formula, symmetry, case, theory, result
HfSSe, #156, -1.5% (0001) biaxial strain, r2SCAN+D3(BJ), lattice constant a 3.628 Å; lattice constant c 24.29 Å; density 6.948 g/cm³; mean distance to the nearest neighbour 2.576 Å; shortest distance from Se to its first shell of neighbours 2.637 Å; longest distance from Se to its first shell of neighbours 2.650 Å
Li6NbAsO8, P2, "+3% uniaxial strain along [010], other dimensions held", RPBE, electron effective mass 1.52 electron masses
Cu2Al3, Immm, +0.8% uniaxial strain along [100], PW91, density of states within about 0.2 eV of the Fermi level 0.347 states/eV per atom
Ge11Si, #8, +0.5% (010) biaxial strain, DFT-PBEsol, longest distance from Si to its first shell of neighbours 2.430 Å; strain normal to the (010) plane -0.227 %